DFT results

GeSi3O8 in P-4, No. 81, gallium-on-silicon substitution (site 2 of 2), 1 of 6 replaced; PBE; lattice constant c: 7.687 Å; mean distance from the doped site to its 4 nearest neighbours: 1.843 Å; change in volume per atom: 3.024 %
InGaS2 in P-3m1; HSEsol; theoretical band gap: 1.8 eV
Ga2PAs in C2, No. 5, neutral vacant arsenic site (site 3 of 3), relative to the pure elements, supercell of 36 atoms; PET-OMat-S (machine-learned potential); defect formation energy: 3.0 eV
HfZrNbN3 in P3m1, No. 156; PBEsol; theoretical band gap: 0.0 eV